{"compound": "AsBiPd(001) slab", "space_group": "P213, cubic", "system": "12.7 Å thick film", "method": "r2SCAN meta-GGA", "⟨dNN⟩ [Å]": 2.561, "film thickness measured between the outermost atomic centers [Å]": 11.02, "shortest nearest-neighbor distance [Å]": 2.419}
{"compound": "Pu2Pt", "space_group": "Pnma", "system": "(001) surface, 18.4 Å film", "method": "DFT (PBEsol)", "⟨dNN⟩ [Å]": 2.878, "film thickness measured between the outermost atomic centers [Å]": 16.81, "shortest nearest-neighbor distance [Å]": 2.782}
{"compound": "PtAuB2", "space_group": "F222", "method": "r2SCAN meta-GGA", "⟨dNN⟩ [Å]": 1.938, "average bond length from Pt to its 4 closest atoms [Å]": 2.204, "average bond length from Au to its 4 closest atoms [Å]": 2.204}
{"compound": "AlTaTiW(110) slab", "space_group": "P4mm, tetragonal", "system": "4.6 Å thick film", "method": "r2SCAN meta-GGA", "⟨dNN⟩ [Å]": 2.651, "film thickness measured between the outermost atomic centers [Å]": 2.955, "shortest nearest-neighbor distance [Å]": 2.582}
{"compound": "Co2Ge4La3(010) slab", "space_group": "C2/m, monoclinic", "system": "4.2 Å thick film", "method": "DFT (PBEsol)", "⟨dNN⟩ [Å]": 2.407, "film thickness measured between the outermost atomic centers [Å]": 3.045, "shortest nearest-neighbor distance [Å]": 2.250}
{"compound": "Zr6C5", "space_group": "C2/m", "system": "(110) surface, 4.7 Å film", "method": "r2SCAN meta-GGA", "⟨dNN⟩ [Å]": 2.162, "film thickness measured between the outermost atomic centers [Å]": 3.694, "shortest nearest-neighbor distance [Å]": 2.112}
{"compound": "Zr2Co2Al", "space_group": "Immm", "system": "(100) surface, 8.0 Å film", "method": "r2SCAN meta-GGA", "⟨dNN⟩ [Å]": 2.464, "film thickness measured between the outermost atomic centers [Å]": 6.307, "shortest nearest-neighbor distance [Å]": 2.291}
{"compound": "LaOBr", "system": "(101) film, about 14 Å thick, with Sb for the outermost La", "method": "DFT (PBEsol)", "⟨dNN⟩ [Å]": 2.513, "z_max − z_min of the atomic positions [Å]": 12.79, "nearest-neighbour distance from a substitution site to the rest of the slab [Å]": 2.017}